When an O atom (neighbours Ga at 1.82 Å (which has 4 O), Zn at 1.94 Å (4 O), In at 2.08 Å (5 O)) in amorphous multicomponent oxide with In, Ga and Zn cations in a mole ratio of 1:3:2 (undefected host, quenched structure no. 5, broadening width 1 eV, energies corrected to reproduce the experimental peak in ZnO) is calculated with r²SCAN with half a core hole (remark: such values missed their lab check; a learned potential made the glass), the onset of the O K-edge absorption (where the cross-section reaches 0.25 Mb) is 532.01 eV, the centroid of the O K-edge absorption (over 528 to 548 eV) is 538.83 eV, the peak energy of the O K-edge absorption (1st of 3 peaks) is 535.4 eV, the peak energy of the O K-edge absorption (2nd of 3 peaks) is 537.5 eV and the peak energy of the O K-edge absorption (3rd of 3 peaks) is 539.6 eV.